DFT results

Q: What does PET-OMat-S+D3(BJ) (machine-learned potential) give for a freestanding sheet of TiPBr (P3m1, No. 156) (2 monolayers)?
A: The cleavage energy is 0.50 J/m2.